Simulation summary

| compound | space group | case | method | result | lab value |
|---|---|---|---|---|---|
| Co4Hf3Ge2Si2 | C2/m | Sc substituting for Hf (6-fold site), 1 of 9 replaced | DFT-r2SCAN | lattice constant a 7.486 Å; lattice constant b 12.73 Å; lattice constant c 3.744 Å; mean distance from the doped site to its 6 nearest neighbours 2.712 Å; change in volume per atom 0.191 % | - |
| SnSi8C | Cm | - | DFT-r2SCAN | lattice constant a 19.77 Å; lattice constant b 3.744 Å; lattice constant c 5.347 Å; density 3.093 g/cm³; mean distance to the nearest neighbour 2.216 Å; β of the conventional cell 105.4 ° | - |
| Ca2MgS3 | P-3m1 | Zn substituting for Mg, 1 in 4 | DFT-r2SCAN | lattice constant a 3.906 Å; lattice constant c 9.560 Å; mean distance from the doped site to its 6 nearest neighbours 2.645 Å; change in volume per atom -0.625 % | - |
| VHfS2Te2 | - | sheet | DFT-r2SCAN | lattice constant a 3.606 Å; lattice constant b 6.303 Å; mean distance to the nearest neighbour 2.565 Å; height between the outermost atoms 3.813 Å; mean distance from Te to its 3 nearest neighbours 2.831 Å | - |
| KC | I41/acd | Si substituting for C, 1 of 16 replaced | DFT-HSE06 | lattice constant a 7.725 Å; lattice constant c 14.74 Å; mean distance from the doped site to its nearest neighbour 1.679 Å; change in volume per atom 3.891 % | - |
| Sn2Pb3Se5 | - | (010) film, roughly 9 Å in thickness, corresponding to a {100} face of the cubic parent | DFT-PBEsol | lattice constant a 4.268 Å; lattice constant b 21.37 Å; mean distance to the nearest neighbour 2.929 Å; height between the outermost atoms 5.977 Å | - |
| Zn3Ni4Ge | I4/mmm | - | DFT-r2SCAN | lattice constant a 3.839 Å; lattice constant c 12.71 Å; density 8.928 g/cm³; mean distance to the nearest neighbour 2.474 Å; shortest distance between two atoms 2.465 Å | - |
| Ni5Ca | P6/mmm | - | DFT-r2SCAN | lattice constant a 4.884 Å; lattice constant c 3.888 Å | a = 4.96, c = 3.95 Å (Zn5Ca type) |